Relaxed structures from a DFT study of H2O adsorbed on Ir(111) precovered with 1.9 hfac per nm²

They can include metastable forms and reference structures, such as a clean host or a free molecule. Learned potentials proposed many of the starting structures, and made any amorphous part.

A slab (C15F18H3Ir150O6), relaxed in rev-vdW-DF2 with the first 100 atoms held:
192
Lattice="13.643 0 0 -6.8215 11.8152 0 0 0 30" pbc="T T F"
Ir 1.364 0.788 6
Ir 4.093 0.788 6
Ir 6.821 0.788 6
Ir 9.55 0.788 6
Ir 12.279 0.788 6
Ir 0 3.151 6
Ir 2.729 3.151 6
Ir 5.457 3.151 6
Ir 8.186 3.151 6
Ir 10.914 3.151 6
Ir -1.364 5.514 6
Ir 1.364 5.514 6
Ir 4.093 5.514 6
Ir 6.822 5.514 6
Ir 9.55 5.514 6
Ir -2.729 7.877 6
Ir 0 7.877 6
Ir 2.729 7.877 6
Ir 5.457 7.877 6
Ir 8.186 7.877 6
Ir -4.093 10.24 6
Ir -1.364 10.24 6
Ir 1.364 10.24 6
Ir 4.093 10.24 6
Ir 6.822 10.24 6
Ir 0 0 8.228
Ir 2.729 0 8.228
Ir 5.457 0 8.228
Ir 8.186 0 8.228
Ir 10.914 0 8.228
Ir -1.364 2.363 8.228
Ir 1.364 2.363 8.228
Ir 4.093 2.363 8.228
Ir 6.822 2.363 8.228
Ir 9.55 2.363 8.228
Ir -2.729 4.726 8.228
Ir 0 4.726 8.228
Ir 2.729 4.726 8.228
Ir 5.457 4.726 8.228
Ir 8.186 4.726 8.228
Ir -4.093 7.089 8.228
Ir -1.364 7.089 8.228
Ir 1.364 7.089 8.228
Ir 4.093 7.089 8.228
Ir 6.821 7.089 8.228
Ir -5.457 9.452 8.228
Ir -2.729 9.452 8.228
Ir 0 9.452 8.228
Ir 2.729 9.452 8.228
Ir 5.457 9.452 8.228
Ir 0 1.575 10.456
Ir 2.729 1.575 10.456
Ir 5.457 1.575 10.456
Ir 8.186 1.575 10.456
Ir 10.914 1.575 10.456
Ir -1.364 3.938 10.456
Ir 1.364 3.938 10.456
Ir 4.093 3.938 10.456
Ir 6.822 3.938 10.456
Ir 9.55 3.938 10.456
Ir -2.729 6.301 10.456
Ir 0 6.301 10.456
Ir 2.729 6.301 10.456
Ir 5.457 6.301 10.456
Ir 8.186 6.301 10.456
Ir -4.093 8.665 10.456
Ir -1.364 8.665 10.456
Ir 1.364 8.665 10.456
Ir 4.093 8.665 10.456
Ir 6.821 8.665 10.456
Ir -5.457 11.027 10.456
Ir -2.729 11.027 10.456
Ir 0 11.027 10.456
Ir 2.729 11.027 10.456
Ir 5.457 11.027 10.456
Ir 1.364 0.788 12.684
Ir 4.093 0.788 12.684
Ir 6.821 0.788 12.684
Ir 9.55 0.788 12.684
Ir 12.279 0.788 12.684
Ir 0 3.151 12.684
Ir 2.729 3.151 12.684
Ir 5.457 3.151 12.684
Ir 8.186 3.151 12.684
Ir 10.914 3.151 12.684
Ir -1.364 5.514 12.684
Ir 1.364 5.514 12.684
Ir 4.093 5.514 12.684
Ir 6.822 5.514 12.684
Ir 9.55 5.514 12.684
Ir -2.729 7.877 12.684
Ir 0 7.877 12.684
Ir 2.729 7.877 12.684
Ir 5.457 7.877 12.684
Ir 8.186 7.877 12.684
Ir -4.093 10.24 12.684
Ir -1.364 10.24 12.684
Ir 1.364 10.24 12.684
Ir 4.093 10.24 12.684
Ir 6.822 10.24 12.684
Ir 0.028 0.008 14.948
Ir 10.922 0.016 14.893
Ir -1.363 2.37 14.909
Ir 4.089 2.372 14.903
Ir 6.83 2.361 14.873
Ir 9.572 2.378 14.914
Ir -2.724 4.727 14.91
Ir 0.004 4.716 14.939
Ir 2.728 4.721 14.911
Ir 5.449 4.724 14.899
Ir 8.2 4.718 14.915
Ir -4.09 7.104 14.904
Ir -1.363 7.101 14.89
Ir 1.367 7.08 14.904
Ir 4.091 7.068 14.916
Ir 6.81 7.073 14.9
Ir -2.738 9.446 14.912
Ir -0.014 9.44 14.91
Ir 2.723 9.448 14.893
Ir -5.455 9.452 14.899
Ir 5.452 9.453 14.892
Ir -4.092 11.802 14.937
Ir -1.373 11.81 14.897
Ir 1.37 11.814 14.887
Ir 1.351 2.375 14.95
Ir 6.832 3.908 17.047
Ir -2.719 6.317 17.049
Ir 6.772 8.656 17.04
Ir 0.014 1.534 17.116
Ir 2.75 1.592 17.061
Ir 5.499 1.595 17.063
Ir 8.196 1.559 17.068
Ir 9.521 3.936 17.141
Ir 1.331 3.961 17.128
Ir 5.456 6.318 17.122
Ir 8.175 6.286 17.052
Ir -0.036 6.357 17.067
Ir 1.357 8.671 17.081
Ir 4.055 8.664 17.077
Ir -5.422 11.008 17.14
Ir 0.049 11.047 17.059
Ir 2.739 11.021 17.079
Ir 5.434 10.979 17.056
Ir -2.661 11.104 17.081
Ir 10.936 1.551 17.176
Ir 4.122 3.916 17.159
Ir -1.392 3.959 17.163
Ir 2.709 6.296 17.184
Ir -4.161 8.588 17.241
Ir -1.375 8.707 17.238
O -0.52 1.359 19.039
O -2.265 10.83 19.025
C 11.842 1.858 19.1
O 1.478 4.519 19.057
C 2.589 5.343 19.112
O -5.075 10.632 19.13
C -1.672 3.416 19.229
O 9.685 4.181 19.227
C 3.823 4.416 19.235
O 5.653 5.99 19.195
C -3.42 8.749 19.249
C -2.119 9.474 19.164
C -4.741 9.351 19.286
C 5.077 4.979 19.679
H -3.36 7.773 19.735
H 3.545 3.519 19.804
H -0.757 3.64 19.796
C 10.809 4.088 19.779
F 6.605 8.877 19.847
F 1.266 6.993 20.221
F 8.056 7.277 20.201
C 7.893 8.616 20.195
F 0.031 9.671 20.219
F 4.357 11.624 20.15
C 11.127 1.151 20.272
C 2.415 6.303 20.305
F 9.824 1.511 20.367
F 3.431 7.193 20.403
C -1.213 9.177 20.372
F -1.129 7.846 20.597
F 7.135 4.526 20.803
F 5.573 3.007 20.935
C 5.809 4.336 20.884
C 10.867 4.734 21.19
F -3.387 5.938 21.178
F 11.724 1.478 21.445
F 2.385 5.597 21.466
F 8.062 9.059 21.458
F -1.742 9.741 21.486
F -1.509 4.908 21.602
F 5.36 4.893 22.029
F 10.226 3.95 22.076
